Computed values

With r2SCAN+rVV10, we obtain for the reaction [C6H6N]* + MoCl5 → Cl* + [C6H6N]MoCl4 at a full inhibitor layer of aniline (bound by aniline + OH* → C6H6N* + H2O; 4.2 per nm²), less one molecule per cell, on amorphous HfO$_2$ with 6.7 OH/nm² (A = 1.19 nm² per cell) (remark: one patch of a glass that a learned potential made) a reacting Mo···N separation at the transition state of 2.97 angstrom, a reacting Cl···Hf separation at the transition state of 2.75 angstrom, a reacting Mo···Cl separation at the transition state of 2.50 angstrom and a reacting N···Hf separation at the transition state of 2.18 angstrom.
Calculations on an O vacancy (charge +1; the missing O was bonded to 1 Ga and 2 Zn; nearest metals Ga at 1.6 Å, Zn at 2.0 Å, Zn at 2.4 Å, Ga at 2.7 Å and Ga at 2.7 Å) in amorphous InGaZnO4 (cooled at 270 K/ps) with HSE06 on r2SCAN geometries (remark: not checked against measurements; a learned potential made the glass; this form is never the stable one in HSE06) yield an overall ESR hyperfine broadening from In, Ga and H nuclei (standard deviation σ) of 80.2 mT, an rms width of the whole ESR spectrum from In, Ga and H hyperfine coupling with the dominant nucleus omitted of 9.6 mT and a participation ratio P of the spin distribution (~170-atom cell, whole cell = 1) of 0.033.
With RPBE//r2SCAN+rVV10, we obtain for Si2Cl6 adsorbed on bare Cu(111) slab (A = 0.88 nm² per cell) (remark: not checked against measurements; a lower, reacted state exists) a molecular adsorption energy, E(surface + molecule) − E(surface) − E(molecule) of 0.62 eV.
With ωB97M-V//r2SCAN+rVV10, we obtain for an inhibitor layer of iodoethane (bound by EtI + H* → C2H5* + HI) on amorphous Al$_2$O$_3$ with 7.2 OH/nm² (A = 1.11 nm² per cell) (remark: r2SCAN+rVV10 missed its lab check on layers' densities and losses; one patch of a glass that a learned potential made; the full layer is unfavourable at 200 °C and 100 Pa; the slab has a lower form) a saturation density of molecules, until sites are exhausted or further molecules bind over 0.6 eV more weakly than the first of 5.4 molecules per nm².